When PdCuAu6 [No. 139] is calculated with PET-OMat-S (machine-learned potential), the formation energy is -0.06 eV/atom.

We ran LDA on RhPtAgAl [No. 216] (at 10 GPa) and found that its density of states within about 0.2 eV of the Fermi level is 0.578 states/eV per atom and its mean Fermi velocity is 4.424 10⁵ m/s.

We ran BEEF-vdW on FePt5 [No. 123] and found that its density of states within about 0.2 eV of the Fermi level is 1.396 states/eV per atom, its spin polarisation near the Fermi level is -5.90 %, its largest spin moment on one atom is 3.063 μB and its orbital moment of the most magnetic element is 0.063 μB.

When Hf6PdGa2 [No. 189] is calculated with r2SCAN, the volume is 19.7 Å³/atom.

When CaIn2SrCl6 [R3] is calculated with PET-OMAD-S (machine-learned potential), the volume is 30.9 Å³/atom.

We ran PBEsol on Li6TeO6 [R-3] (remark: without LO-TO splitting) and found that its highest zone-center phonon frequency is 680 cm-1.

When ZrSiC2 [Pmc21] is calculated with PBEsol, the density of states within about 0.2 eV of the Fermi level is 0.048 states/eV per atom.

When Pb3Be2S5 [R3m] is calculated with r²SCAN+rVV10, the hole mass (harmonic mean over directions) is 0.409 m_e.